| compound | symmetry | system | functional | computed band gap [eV] |
|---|---|---|---|---|
| In2Ba3O4S2 | No. 139 | - | HISS | 1.91 |
| MgGa2 | I4/mmm | (110) surface, 8.6 Å film | PBEsol | 0.00 |